Computed values

HSE06 predicts that the (10-10) surface of MnSn (space group P6/mmm) (12.3 Å film) has a density of states within about 0.2 eV of the Fermi level of 0.391 states/eV per atom, a spin polarisation near the Fermi level of -25.29 % and a largest spin moment on one atom of 4.175 μB.
HSE06 gives an isolated sheet of AcFBrI (remark: doubtful) an ionization energy of 7.37 eV.
HSE06 predicts that the (010) surface of MgBi2O4 (space group C2/m) (8.4 Å film) has a theoretical band gap of 3.21 eV.
GGA-PBEsol gives the (10-10) face of Pd<sub>2</sub>AgSn<sub>2</sub> (space group P-3m1) (slab thickness = 11.8 Å) a work function of 4.60 eV.
rev-vdW-DF2 gives Hf<sub>7</sub>Nb<sub>13</sub>MoW<sub>7</sub>C<sub>21</sub> (space group R3) a density of states within about 0.4 eV of the Fermi level of 0.344 states/eV per atom.
HSE06 predicts that the (010) face of cadmium telluride (space group Pbca) (slab thickness = 9.2 Å) has an ionization energy of 5.94 eV. Experiment gives CdTe (F-43m) an ionisation energy of 5.9 eV (photoemission threshold).
WC predicts that a slab model of the (001) surface of Cu<sub>2</sub>Al (approximately 11 Å thick, with Sn on the outermost Al sites) has a theoretical band gap of 0.00 eV.
GGA-PBEsol gives neutral v<sub>Ga</sub> (next to 2 Ga) in La<sub>3</sub>Ga<sub>3</sub>Al (space group P-1) (28-atom simulation cell) a density of states within about 0.4 eV of the Fermi level of 0.741 states/eV per atom.
r²SCAN gives Mg<sub>2</sub>Cd<sub>2</sub>AsSe<sub>2</sub>I (space group P1) a hole mass (harmonic mean over directions) of 0.519 m_e and an energy of mixing from Cd4AsSe2I and Mg4AsSe2I in the I-4 structure of -7.507 meV/atom.
r²SCAN+rVV10 predicts that Zr2IrP (space group P21/m) has a theoretical band gap of 0.00 eV.
GGA-PBEsol gives neutral B<sub>i</sub> in NaSr<sub>4</sub>B<sub>3</sub>N<sub>6</sub> (space group Im-3m) (supercell size: 28 atoms, reference: pure elements) a formation energy of 3.23 eV.
HSE12s predicts that the (100) face of BeZnS<sub>2</sub> (space group Pmn2<sub>1</sub>) (slab thickness = 10.8 Å) has a theoretical band gap of 4.18 eV.
GGA-PBEsol predicts that In substituting for Au in Ba2AuAg3Sn4 (space group P-4m2) (1 in 4) has a density of states within about 0.4 eV of the Fermi level of 0.446 states/eV per atom.
optB88-vdW gives Sc<sub>Ca</sub> in CaCdPH (space group P6<sub>3</sub>mc) (sublattice concentration 1/8) a theoretical widest gap near the Fermi level of 0.941 eV and a theoretical gap between filled and empty levels of 0.000 eV.
PET-OMAD-S (machine-learned potential) gives W<sub>Sc</sub> (next to 3 C) in Sc<sub>3</sub>GaCN (space group P-3m1) (sublattice concentration 1/18) a substitution energy of -1.30 eV.
HSE06 gives Zr<sub>Ti</sub> (site 2 of 2) in Ti<sub>3</sub>NbGe<sub>8</sub> (space group C222) (sublattice concentration 1/6) (remark: doubtful: it includes the strain energy of another functional's geometry) a substitution energy of -0.33 eV.
GGA-PBEsol predicts that Hf4NiSn (space group P4/mcc) (remark: without LO-TO splitting) has a highest zone-center phonon of 264 cm⁻¹.
HSE06 gives a (010) film of BiSb3Te6 (about 8 Å thick (on the ordered crystal's own axes), with Se for the outermost Te) an electron affinity of 4.20 eV.
HSE06 gives Pt substituting for Fe (site 2 of 4) in MnFe4PdNi4 (space group P4mm) (25% Pt) (remark: doubtful: it relaxed to a cell whose proportions differ from the given one's by over 8%) a density of states within about 0.4 eV of the Fermi level of 0.346 states/eV per atom, a spin polarisation near the Fermi level of -36.83 %, a net spin moment of the cell of 18.19 μB and a largest spin moment on one atom of 4.199 μB.
HISS gives a neutral Rh-on-Mn antisite in a sheet of RhMn3Te8 (36-atom cell) (remark: doubtful: this k-mesh is coarse for a metal) a work function of 5.06 eV.
LDA predicts that the (110) face of YPtPdIn (space group F-43m) (slab thickness = 11.8 Å) (remark: doubtful: it includes the strain energy of another functional's geometry) has a surface energy of 1.27 J/m².
HSE06 gives the (001) face of Ta<sub>5</sub>W<sub>6</sub>Mo (space group Immm) (slab thickness = 6.8 Å) a theoretical band gap of 0.00 eV.
r²SCAN gives BaIrIn<sub>4</sub> (space group Pmma) a density of states within about 0.4 eV of the Fermi level of 0.352 states/eV per atom.
LDA gives neutral Ti<sub>i</sub> in titanium sesquisulfide (space group P-31c) (supercell size: 40 atoms, chemical potential limit: Ti-rich) (remark: doubtful: it includes the strain energy of another functional's geometry) a formation energy of -1.94 eV.
r²SCAN gives In3Ga5C6 (space group Pm) a volume of 14.5 Å³ per atom.
r²SCAN predicts that Zn<sub>Cu</sub> in Pd<sub>7</sub>Cu<sub>2</sub> (space group P-31m) (25% Zn-doped) has a lattice constant a of 4.738 Å, a lattice constant c of 6.630 Å, a mean distance from the doped site to its 12 nearest neighbours of 2.704 Å and a change in volume per atom of 0.498 %.
r²SCAN predicts that a slab model of the (110) surface of iron monosilicide (approximately 14 Å thick, with Mn on the outermost Fe sites) has a magnetic moment of 0.35 μB per atom.
r²SCAN+D4 predicts that As<sub>Sb</sub> in Lu<sub>3</sub>Au<sub>3</sub>Sb<sub>4</sub> (space group I-43d) (sublattice concentration 1/16) has a substitution energy of 0.01 eV.
r²SCAN predicts that neutral In<sub>V</sub> in indium vanadate (space group Pnc2) (24-atom simulation cell) has a net spin moment of the cell of 2 μB and a largest spin moment on one atom of 0.436 μB.
HSE06 gives the (100) face of GaAl<sub>4</sub>As<sub>2</sub>Sb<sub>3</sub> (space group I-4m2) (slab thickness = 4.2 Å) an ionization energy of 5.41 eV.
rMS-RPBEl predicts that neutral v<sub>Bi</sub> in Mg<sub>2</sub>GaBiO<sub>6</sub> (space group R3) (40-atom simulation cell) has a net spin moment of the cell of 5.001 μB and a largest spin moment on one atom of 0.637 μB.
PET-OMAD-S (machine-learned potential) predicts that neutral B<sub>i</sub> in trititanium aluminide (space group I4/mmm) (supercell size: 36 atoms, chemical potential limit: Ti-rich) has a formation energy of -0.05 eV.